Calculated properties

GGA-PBEsol gives Si₂AsNO (P2₁) (remark: doubtful: the cell and its end members may not have kept one structure) an E_mix (ref. Si₂N₂O and Si₂As₂O, both Cmc21) of 154.0 meV per atom.